1. Zn4Si4Bi6SbP [#1]: HSE06 (remark: doubtful: it includes the strain energy of another functional's geometry) Zn2Si2Bi3Sb–Zn2Si2Bi3P mixing energy (C2 endmembers as reference) 7.997 meV atom⁻¹